compound	space group	system	method	result
Mg3SnI6Cl2	P-3m1	-	r²SCAN+rVV10 with independent particles and G0W0's gap	IPA optical dielectric constant 4.27; Abbe coefficient 19.5; spread in the absorption edge across light polarizations 0.10 eV
Ba₃Ge₂O₄Te₃	R3m	-	r²SCAN with independent particles and G0W0's gap	IPA optical dielectric constant 4.53; Abbe coefficient 16.8; spread in the absorption edge across light polarizations 0.19 eV; theoretical maximum solar cell efficiency for a film 500 nm thick 0.9 %; linear absorption coefficient at a wavelength of 285 nm 15.77 per μm
SbSCl	Pm	-	an independent-particle absorption spectrum (r²SCAN+D4, shifted to HSE06's gap)	IPA optical dielectric constant 5.35; long-wavelength birefringence in the independent-particle approximation 0.271; static refractive index in the independent-particle approximation 2.31; Abbe coefficient 10.5; calculated absorption onset relative to the band gap 0.21 eV
SnWO₄ (tin tungstate)	P2₁/c	-	r²SCAN with independent particles and HSE06's gap	IPA optical dielectric constant 5.40; Abbe coefficient 12.2; spread in the absorption edge across light polarizations 0.17 eV; theoretical maximum solar cell efficiency for a film 500 nm thick 2.7 %; linear absorption coefficient at a wavelength of 589 nm 0.00 per μm
RbSbO₂	C2/c	-	r²SCAN with independent particles and HSE06's gap	IPA optical dielectric constant 3.51; Abbe coefficient 20.1; spread in the absorption edge across light polarizations 0.96 eV; linear absorption coefficient at a wavelength of 589 nm 0.00 per μm
In2Se2S	Cc	gap: own, wavelength: 589, thickness: 500	PBEsol with independent particles and PBEsol's gap	IPA optical dielectric constant 8.58
ZnAl3ZrN5	R3m	-	an independent-particle absorption spectrum (r²SCAN+rVV10, shifted to HSE06's gap)	IPA optical dielectric constant 5.41; long-wavelength birefringence in the independent-particle approximation 0.043; static refractive index in the independent-particle approximation 2.33; spread in the absorption edge across light polarizations 0.04 eV; calculated absorption onset relative to the band gap 1.08 eV
MgZn2P2	P-3m1	-	an independent-particle absorption spectrum (r²SCAN, shifted to HSE06's gap)	IPA optical dielectric constant 10.14; long-wavelength birefringence in the independent-particle approximation 0.030; static refractive index in the independent-particle approximation 3.18; spread in the absorption edge across light polarizations 0.04 eV; calculated absorption onset relative to the band gap 1.50 eV
Na₂HfF₆ (sodium hexafluorohafnate)	P-31m	gap: own, wavelength: 589, thickness: 500	r²SCAN with independent particles and r²SCAN's gap	IPA optical dielectric constant 2.13
LiAgGe2Te3	R3m	gap: HSE06, wavelength: 589, thickness: 500	r²SCAN+rVV10 with independent particles and HSE06's gap	IPA optical dielectric constant 24.12
K₂HgSe₂	I4/mmm	-	an independent-particle absorption spectrum (r²SCAN+rVV10, shifted to HSE06's gap)	IPA optical dielectric constant 3.89; long-wavelength birefringence in the independent-particle approximation 0.566; static refractive index in the independent-particle approximation 1.97; spread in the absorption edge across light polarizations 0.33 eV; calculated absorption onset relative to the band gap 0.61 eV
K₃As (potassium arsenide)	P6₃/mmc	-	an independent-particle absorption spectrum (r²SCAN, shifted to HSE06's gap)	IPA optical dielectric constant 6.55; spread in the absorption edge across light polarizations 0.13 eV; calculated absorption onset relative to the band gap 0.13 eV
CaTiN₂	P4/nmm	-	r²SCAN+rVV10 with independent particles and HSE06's gap	IPA optical dielectric constant 6.82; spread in the absorption edge across light polarizations 1.42 eV; theoretical maximum solar cell efficiency for a film 500 nm thick 24.0 %; linear absorption coefficient at a wavelength of 589 nm 6.24 per μm
InSb₂S₄Cl	C2/m	-	r²SCAN+rVV10 with independent particles and HSE06's gap	IPA optical dielectric constant 9.32; spread in the absorption edge across light polarizations 0.40 eV; linear absorption coefficient at a wavelength of 589 nm 0.17 per μm
NbSbO4	Pna21	-	r²SCAN with independent particles and HSE06's gap	IPA optical dielectric constant 5.33; Abbe coefficient 17.5; spread in the absorption edge across light polarizations 0.06 eV; linear absorption coefficient at a wavelength of 589 nm 0.00 per μm